formula & space group & system & functional & remark & result & experimental value \\
\hline
pseudobrookite Ga$_2$TiO$_5$ & - & - & DFT-LDA & - & calculated minimum direct band gap 2.858 eV & - \\
Ca$_3$Al$_3$Ge$_2$NbO$_{14}$ & P321 & - & HSE & - & calculated minimum direct band gap 5.550 eV; m$_h$* (harmonic average over directions) 2.327 mₑ & - \\
scandium(III) selenide & Immm & - & HSE & - & calculated minimum direct band gap 1.324 eV & Sc2Se3 (Fddd): band gap 2.13 eV \\
BaCaTi$_2$O$_6$ & Pmm2 & +2.4% biaxial strain in the (100) plane & PBEsol+U & - & calculated minimum direct band gap 3.159 eV & - \\
ZrTiPd$_2$Si$_2$ & R3m & +2.4% biaxial strain in the (11-20) plane, other dimensions held & HSE & - & calculated minimum direct band gap 1.618 eV; median photon energy of the optical transitions 3.360 eV; strain energy 20.97 meV per atom; mean in-plane stress σ$_∥$ (positive = tensile) 7.769 GPa & - \\
tetragonal rutile tin dioxide & - & -2.25% biaxial strain in the (100) plane, other dimensions held & GGA-PBEsol & - & calculated minimum direct band gap 1.512 eV & unstrained SnO2 (P42/mnm): band gap 3.6 eV (bulk) \\
Pb$_2$HgSn$_3$S$_6$ & C2/m & - & HSE & - & calculated minimum direct band gap 0.704 eV; median photon energy of the optical transitions 2.818 eV & - \\
C$_{14}$H$_8$S$_2$ & P2$_1$/c & at 8 GPa & HSE06+D3 & - & calculated minimum direct band gap 2.619 eV; m$_h$* (harmonic average over directions) 1.189 mₑ & - \\
C$_5$H$_6$O$_2$ & P2$_1$/c & at 4.5 GPa & r²SCAN & - & calculated minimum direct band gap 2.831 eV & - \\
C$_5$H$_4$N$_2$S$_2$ & P2$_1$/m & - & mBJ & - & calculated minimum direct band gap 1.529 eV & - \\
PdO$_2$F$_2$ & P$\bar{1}$ & at 1 GPa & evGW0@PBEsol & - & calculated minimum direct band gap 2.818 eV & - \\
Ga$_3$Se$_2$S & P3m1 & at 3 GPa & GLLB-SC & - & calculated minimum direct band gap 2.044 eV & - \\
Cs$_5$CuO$_2$Te & P4/mmm & - & OFR2 & - & calculated minimum direct band gap 0.764 eV & - \\
ZrTiSe$_2$H$_2$Br$_2$ & R3m & -2.25% biaxial strain in the (0001) plane, other dimensions held & evGW0@PBEsol & - & calculated minimum direct band gap 2.991 eV & - \\
AuAlSe$_2$ & I$\bar{4}$2d & - & HSE & - & calculated minimum direct band gap 1.172 eV; m$_h$* (harmonic average over directions) 0.348 mₑ & - \\
Sr$_3$ZnO$_4$ & Amm2 & - & HSE & - & calculated minimum direct band gap 3.355 eV; median photon energy of the optical transitions 9.750 eV & - \\
kyanite (Al2SiO5) & P-1 & -2.4% uniaxial strain along [100], other dimensions held & r²SCAN+D4 & - & calculated minimum direct band gap 7.000 eV & unstrained Al2SiO5 (kyanite, P-1): band gap 9.4 eV (300 K, normal-incidence specular reflectance) \\
CsZnAlP$_2$ & C2/m & - & HLE17 & - & calculated minimum direct band gap 2.043 eV & - \\
ZnGaAsS & R3m & +1.6% biaxial strain in the (0001) plane, other dimensions held & HSE & - & calculated minimum direct band gap 1.706 eV; strain energy 5.960 meV per atom; mean in-plane stress σ$_∥$ (positive = tensile) 2.664 GPa & - \\
GeClBr & C2/m & at 4 GPa & HSE & - & calculated minimum direct band gap 2.928 eV & - \\
HfAl$_2$F$_8$ & C2/m & on the lattice of HfGa2F8 & HSE & - & calculated minimum direct band gap 4.030 eV; m$_h$* (harmonic average over directions) 1.783 mₑ & - \\
Ba$_2$TeSe$_2$ & I4/mmm & - & PBE0 & - & calculated minimum direct band gap 3.099 eV; median photon energy of the optical transitions 5.712 eV & - \\
Cu$_4$Hg$_2$SiGeS$_4$Se$_4$ & P1 & -2.4% biaxial strain in the (010) plane & GGA-PBEsol & doubtful: the gap is so narrow that the bands may be crossed or inverted & calculated minimum direct band gap 0.063 eV & - \\
K$_3$TeO$_3$F$_3$ & R3 & -3% biaxial strain in the (0001) plane & r²SCAN & - & calculated minimum direct band gap 3.534 eV & - \\
LaCuOS & P4/nmm & - & GW (G0W0@HSE06) & - & calculated minimum direct band gap 3.061 eV & band gap 3.1 eV (298 K) \\
GaBN$_2$ & P3m1 & +2% biaxial strain in the (0001) plane, other dimensions held & HSE & - & calculated minimum direct band gap 4.696 eV; m$_h$* (harmonic average over directions) 0.665 mₑ & - \\
AgAsF4 & Pmn21 & on the lattice of AgSbF4 & HSE06@PBE & - & calculated minimum direct band gap 3.942 eV & - \\
CsCdInCl$_6$ & P312 & - & r²SCAN & - & calculated minimum direct band gap 4.313 eV & - \\
layered hexagonal MgMoN$_2$ & - & +1% uniaxial strain along [11-20] & HSE & - & calculated minimum direct band gap 2.366 eV; m$_h$* (harmonic average over directions) 0.408 mₑ; strain energy 1.532 meV per atom; uniaxial stress (+ tensile, − compressive) 5.290 GPa & - \\
Mg$_2$SnO$_3$ & P2/m & - & B1WC & doubtful & calculated minimum direct band gap 0.692 eV; median photon energy of the optical transitions 3.930 eV & - \\
lanthanum fluoride & P6$_3$/mmc & +2% uniaxial strain along [0001], other dimensions held & B3PW91 & - & calculated minimum direct band gap 9.551 eV; median photon energy of the optical transitions 14.85 eV & unstrained LaF3 (P-3c1): band gap 9.7 eV \\
TiSeS$_4$ & P2/m & -1.2% biaxial strain in the (100) plane & HSE06+D3 & - & calculated minimum direct band gap 1.127 eV; median photon energy of the optical transitions 3.459 eV; strain energy 3.743 meV per atom; mean in-plane stress σ$_∥$ (positive = tensile) -2.186 GPa & - \\